Within r2SCAN+rVV10//rev-vdW-DF2, the CH3NH adsorbate on an ε-TaN(10-11) slab with N termination (remark: the same calculation in rev-vdW-DF2 missed its lab check) is found to have a ΔE_f (vs. CH4(g), NH3(g), H2(g)) of -1.04 eV.
Mo(cyclo[C(CH2CH2)CHCHCHCH])(EtCp) adsorbed on Mo(110) was studied in optB88-vdW//rev-vdW-DF2 (remark: the same calculation in rev-vdW-DF2 missed its lab check), where its E_f [reference phases: Mo(s), CH4(g), H2(g)] equals 10.68 eV.